Computed values

At the GGA-PBE level, h-O₃W (P6/mmm) (remark: doubtful: it includes the strain energy of another functional's geometry) shows an E_f of -2.22 eV atom⁻¹. Experiment gives O3W (monoclinic, P21/c) a formation enthalpy of -842.7 kJ/mol (298 K).
According to DFT-LDA, Al₃B₄N₈Y (Pmm2) (remark: doubtful: it includes the strain energy of another functional's geometry) has an E_f of -0.87 eV atom⁻¹.
According to GGA-PBE, AlGaNSb (Pmm2) has an E_f of -0.13 eV atom⁻¹.
At the GGA-PBEsol level, ClH₂Lu (P6/mmm) shows an E_f of -1.22 eV atom⁻¹.
According to PET-MAD-S 1.6 (machine-learned potential), Si₂TaZr (P2₁/m) has an E_f of -0.73 eV atom⁻¹.
According to PET-OMat-S (machine-learned potential), a nanosheet of Se₄SnTa has an E_f of -0.56 eV atom⁻¹.
According to GGA-PBEsol, CoMoSi (F4̄3m) has an E_f of -0.25 eV atom⁻¹.
According to GGA-PBEsol, C₇Hf₂Ta₃V₂ (R3m) has an E_f of -0.71 eV atom⁻¹.